Simulation summary

PBEsol gives La on In's site in zinc-blende InP (space group F-43m) (neutral) (remark: from a small supercell, whose images affect the defect strongly) a distance from La to P (the 4 nearest P) of 2.78 Å and a stretching force constant between La and P (the 4 nearest P) of 5.9 eV/Å².
HSE06 predicts that La_Ga in cubic GaP (neutral charge state) (remark: from a small supercell, whose images affect the defect strongly) has a distance from La to P (the 4 nearest P) of 2.73 Å and a stretching force constant between La and P (the 4 nearest P) of 7.8 eV/Å².